{"compound": "amorphous InGaZnO_x (In/Ga/Zn molar ratio 2/1/3)", "system": "O atom (bonded to 2 Ga and 1 Zn; to 1 Ga and 2 Zn without the defect; 2.78 Å from the defect) at an O vacancy with one H 2.2 Å away (charge -1; as H on metal; the missing O was bonded to 1 Ga and 2 Zn; the metals nearest to the vacant site are In at 1.6 Å, In at 1.8 Å, Ga at 2.5 Å, Zn at 2.6 Å and Zn at 3.2 Å)", "method": "HSE06 on r2SCAN geometries", "remark": "such values missed their lab check; a learned potential made the glass; the structure isn't a minimum in HSE06; metals trap two of the electrons, and in HSE06 such forms are almost never as stable as charge +1; includes a lasting rearrangement of the glass", "¹⁷O NMR quadrupolar coupling parameter C_Q [MHz]": 5.40}